{"compound": "[Zr(C6H5O7)(OH)2(H2O)2]⁻(aq)", "system": "capped octahedral, singlet, ligand bound by 1 alcohol O and 2 carboxyl O, protonated at carboxyl O; ligand, in any protonation state: citrate", "method": "ωB97M-V/SMD//B3LYP-D4 with no outer waters", "highest Wiberg bond order from Zr to water": 0.31}